AsTe in Fm-3m, No. 225, +2.4% uniaxial strain along [111] by WC (remark: doubtful) → N(E) within ~0.2 eV of EF 0.583 states/eV per atom, mean carrier speed at the Fermi energy 14.18 10⁵ m/s
ZnMnO3 in I4/mcm, No. 140 by PET-OMat-S (machine-learned potential) → cell volume per atom 10.0 Å³/atom
MnCoPt3Pd3 in P-4m2, No. 115 by PW91 (remark: doubtful: it includes the strain energy of another functional's geometry) → enthalpy of formation -0.13 eV atom⁻¹
MgNb2O6 in P-421m, No. 113 by PBE → a 4.759 angstrom, lattice parameter c 9.375 angstrom, volumetric mass density 4.788 g cm⁻³, average nearest-neighbour interatomic distance 1.935 angstrom [observed: MgNb2O6 (columbite, Pbcn): density 5.04 g/cm³]
Y6ScInN8 in C2/m, No. 12, +2% biaxial strain in the (001) plane by PET-OMat-S (machine-learned potential) → cell volume per atom 14.5 Å³/atom
WNb3S7Se in P3m1 by LDA (remark: doubtful: it includes the strain energy of another functional's geometry) → enthalpy of formation -1.13 eV atom⁻¹
Al5As2Sb3 in I-4m2, No. 119, +1.5% biaxial strain in the (001) plane, other dimensions held by PBE+D3(BJ) → calculated Eg (direct) 0.879 eV
MoS2, freestanding sheet by MACE-MPA-0 (machine-learned potential) → mean in-plane stiffness (2D Young's modulus) 145.5 N/m
Cs2AgAsCl6 in P4/mmm, No. 123 by PET-MAD-S 1.6 (machine-learned potential) → second-order elastic constant C44 10.85 GPa, νH 0.284, polycrystalline longitudinal elastic wave velocity vl 3.451 km/s, aggregate shear-wave velocity VS 1.896 km/s, Debye characteristic temperature from elastic data 205.6 K
Cd2HgZnSe4 in Cm, No. 8, +1% biaxial strain in the (001) plane by r2SCAN+D3(BJ) → calculated energy band gap 0.52 eV
InGa3Se2S2 in P3m1 by PBE+D4 → electron band mass 0.13 m_e
Bi2O2Se in I4/mmm by HSE06@PBE → calculated Eg (direct) 2.251 eV
In2PAs in P3m1, No. 156 by GFN1-xTB (tight binding) → cell volume per atom 27.2 Å³/atom
hexagonal La2O3, +3% uniaxial strain along [11-20], other dimensions held by MACE-MPA-0 (machine-learned potential) → softest optical mode frequency at q = 0 (negative if unstable) 87.14 cm-1
K2Y2S3O in Pm, No. 6 by PBE0@PBE → calculated energy band gap 4.15 eV
Sr3Zr2HfO9 in P-3m1 by revTPSS (remark: doubtful: it includes the strain energy of another functional's geometry) → enthalpy of formation -3.33 eV atom⁻¹